DFT results

CsCl-type RuSi in Pm-3m, (110) surface, 16.6 Å film | DFT (LDA) (remark: doubtful: it includes the strain energy of another functional's geometry) | surface formation energy: 2.03 J/m2